The removal of one surface atom as GaF3(g) on restructured bare (010) surface of β-Ga$_2$O$_3$ following adsorption of 7.3 molecules of HF per square nanometer (1.37 nm² cell) was studied in rev-vdW-DF2//r²SCAN+rVV10 (remark: not checked against measurements; a rebuilt layer, which a real surface needn't reach; an upper bound), where its removal energy of the most easily removed site found, with surface species providing any ligands equals 3.64 eV. The removal of one surface atom as SiHCl2(g) on H-terminated Si(100)-(2×1), one H per dimer atom, with 2.5 HCl per nm² adsorbed (1.18 nm² cell) was studied in rev-vdW-DF2//r²SCAN+rVV10 (remark: not checked against measurements; a rebuilt layer, which a real surface needn't reach; an upper bound), where its removal energy of the most easily removed site found, with surface species providing any ligands equals 3.13 eV. Within RPBE//r²SCAN+rVV10, the removal of one surface atom as AlH3(g) on H-covered Al(111) at a coverage of 29.0 H atoms/nm², starting from the clean surface (0.83 nm² cell) (remark: not checked against measurements; a rebuilt layer, which a real surface needn't reach; an upper bound) is found to have a removal energy of the most easily removed site found, with surface species providing any ligands of 1.22 eV. The removal of one surface atom as AlF3(g) on initially bare AlN(10$\bar{1}$0) after substitution of 6.5 N per nm², each by 3 F (0.93 nm² cell) was studied in RPBE//r²SCAN+rVV10 (remark: not checked against measurements; a rebuilt layer, which a real surface needn't reach; an upper bound), where its removal energy of the most easily removed site found, with surface species providing any ligands equals 1.62 eV. The removal of one surface atom as ZnF2(g) on originally adsorbate-free amorphous InGaZnO$_4$ following an uptake of 1.7 HF per nm² (1.16 nm² cell) was studied in r²SCAN+rVV10 (remark: not checked against measurements; a rebuilt layer, which a real surface needn't reach; an upper bound; one patch of a glass that a learned potential made), where its removal energy of the most easily removed site found, with surface species providing any ligands equals 5.31 eV. The removal of one surface atom as GeO(g) on initially bare Ge(100), with buckled dimers (p(2×2)), after adsorbing 0.8 O per nm² (1.28 nm² cell) was studied in rev-vdW-DF2//r²SCAN+rVV10 (remark: not checked against measurements; a rebuilt layer, which a real surface needn't reach; an upper bound), where its removal energy of the most easily removed site found, with surface species providing any ligands equals 2.75 eV. The removal of one surface atom as SiF3(g) on initially bare Si0.5Ge0.5(100), with buckled dimers (p(2×2)), after adsorbing 4.9 F per nm² (1.23 nm² cell) was studied in RPBE//r²SCAN+rVV10 (remark: not checked against measurements; a rebuilt layer, which a real surface needn't reach; an upper bound; one random arrangement of the alloy), where its removal energy of the most easily removed site found, with surface species providing any ligands equals 2.34 eV. Within RPBE//r²SCAN+rVV10, the removal of one surface atom as SiCl4(g) on rearranged form of amorphous SiO2 with OH, after replacing 4.1 OH per nm² by Cl (1.45 nm² cell) (remark: not checked against measurements; a rebuilt layer, which a real surface needn't reach; an upper bound; one patch of a glass that a learned potential made) is found to have a removal energy of the most easily removed site found, with surface species providing any ligands of 7.23 eV. The removal of one surface atom as Mo(g) on initially bare Mo(100), after adsorbing 10.1 Cl per nm² (0.79 nm² cell) was studied in rev-vdW-DF2//r²SCAN+rVV10 (remark: not checked against measurements; an upper bound; r2SCAN+rVV10's magnetism here may be an artefact), where its removal energy of the most easily removed site found, with surface species providing any ligands equals 7.46 eV. Within r²SCAN+rVV10, the removal of one surface atom as WO2(g) on O-covered W(110) at a coverage of 21.2 O atoms/nm², starting from the clean surface (0.85 nm² cell) (remark: not checked against measurements; a rebuilt layer, which a real surface needn't reach; an upper bound; this coverage is unstable against its neighbours, or a lower structure was missed) is found to have a removal energy of the most easily removed site found, with surface species providing any ligands of 6.16 eV. The removal of one surface atom as RuO4(g) on RuAl(110) + 8.0 O/nm² (adsorbed on the bare surface) (1.00 nm² cell) was studied in rev-vdW-DF2//r²SCAN+rVV10 (remark: not checked against measurements; a rebuilt layer, which a real surface needn't reach; an upper bound; r2SCAN+rVV10's magnetism here may be an artefact), where its removal energy of the most easily removed site found, with surface species providing any ligands equals 13.52 eV. Within RPBE//r²SCAN+rVV10, the removal of one surface atom as Ru(g) on O-covered Ru(0001) at a coverage of 15.9 O atoms/nm², starting from the clean surface (0.76 nm² cell) (remark: not checked against measurements; an upper bound) is found to have a removal energy of the most easily removed site found, with surface species providing any ligands of 7.25 eV. The removal of one surface atom as CuO(g) on O-covered Cu(100) at a coverage of 23.7 O atoms/nm², starting from the clean surface (1.01 nm² cell) was studied in rev-vdW-DF2//r²SCAN+rVV10 (remark: not checked against measurements; a rebuilt layer, which a real surface needn't reach; an upper bound; its electronic state is in doubt; r2SCAN+rVV10's magnetism here may be an artefact), where its removal energy of the most easily removed site found, with surface species providing any ligands equals 5.44 eV. The removal of one surface atom as ZnCl2(g) on (10$\bar{1}$0) surface of wurtzite ZnO with 4.5 HCl per nm² adsorbed on the bare surface (1.34 nm² cell) was studied in RPBE//r²SCAN+rVV10 (remark: not checked against measurements; an upper bound), where its removal energy of the most easily removed site found, with surface species providing any ligands equals 1.85 eV. Within r²SCAN+rVV10, the removal of one surface atom as H2O(g) on initially uncovered monoclinic-phase ZrO$_2$ ($\bar{1}$11) facet following adsorption of 5.3 HF per square nanometre (1.33 nm² cell) (remark: not checked against measurements; a rebuilt layer, which a real surface needn't reach; an upper bound) is found to have a removal energy of the most easily removed site found, with surface species providing any ligands of 1.32 eV. The removal of one surface atom as SiF4(g) on initially bare β-Si3N4(10-10), after replacing 2.3 N per nm² by 3 F each (1.32 nm² cell) was studied in rev-vdW-DF2//r²SCAN+rVV10 (remark: not checked against measurements; a rebuilt layer, which a real surface needn't reach; an upper bound), where its removal energy of the most easily removed site found, with surface species providing any ligands equals 8.93 eV. Within rev-vdW-DF2//r²SCAN+rVV10, the removal of one surface atom as AlCl3(g) on originally adsorbate-free amorphous Al$_2$O$_3$ following an uptake of 2.7 HCl per nm² (1.11 nm² cell) (remark: not checked against measurements; a rebuilt layer, which a real surface needn't reach; an upper bound; one patch of a glass that a learned potential made) is found to have a removal energy of the most easily removed site found, with surface species providing any ligands of 6.90 eV. Within RPBE//r²SCAN+rVV10, the removal of one surface atom as LaF3(g) on La$_2$O$_3$ (0001) facet (hexagonal phase, hydroxylated with OH, rearranged) with F in place of OH at an areal density of 2.5 nm⁻² (1.20 nm² cell) (remark: not checked against measurements; an upper bound) is found to have a removal energy of the most easily removed site found, with surface species providing any ligands of 3.54 eV. Within r²SCAN+rVV10, the removal of one surface atom as Ni(g) on NiAl(110) + 26.0 F/nm² (adsorbed on the bare surface) (0.92 nm² cell) (remark: not checked against measurements; a rebuilt layer, which a real surface needn't reach; an upper bound) is found to have a removal energy of the most easily removed site found, with surface species providing any ligands of 5.43 eV. The removal of one surface atom as SiH4(g) on initially clean NiSi(010) (Pnma setting, b the shortest axis) after adsorption of 21.3 H/nm² (1.13 nm² cell) was studied in rev-vdW-DF2//r²SCAN+rVV10 (remark: not checked against measurements; a rebuilt layer, which a real surface needn't reach; an upper bound; the starting surface has a lower form), where its removal energy of the most easily removed site found, with surface species providing any ligands equals 1.15 eV. Within rev-vdW-DF2//r²SCAN+rVV10, the removal of one surface atom as HfF4(g) on hydroxylated monoclinic HfO$_2$(001) surface bearing 7.6 bridging OH/nm², after 5.7 OH/nm² were substituted by F (1.05 nm² cell) (remark: not checked against measurements; an upper bound) is found to have a removal energy of the most easily removed site found, with surface species providing any ligands of 5.30 eV. The removal of one surface atom as SiH4(g) on 4H-SiC(0001), with one H on each top Si atom, after adsorbing 4.1 H per nm² (0.98 nm² cell) was studied in rev-vdW-DF2//r²SCAN+rVV10 (remark: not checked against measurements; a rebuilt layer, which a real surface needn't reach; an upper bound; on the hexagonally stacked one of this polytype's two terraces), where its removal energy of the most easily removed site found, with surface species providing any ligands equals 1.50 eV. The removal of one surface atom as GaF(g) on clean (110) surface of GaAs following HF adsorption to a coverage of 2.2 molecules/nm² (1.35 nm² cell) was studied in rev-vdW-DF2//r²SCAN+rVV10 (remark: not checked against measurements; an upper bound), where its removal energy of the most easily removed site found, with surface species providing any ligands equals 2.02 eV. The removal of one surface atom as InBr3(g) on initially bare bixbyite In2O3(111), after adsorbing 10.1 HBr per nm² (1.78 nm² cell) was studied in rev-vdW-DF2//r²SCAN+rVV10 (remark: not checked against measurements; a rebuilt layer, which a real surface needn't reach; an upper bound), where its removal energy of the most easily removed site found, with surface species providing any ligands equals 1.11 eV.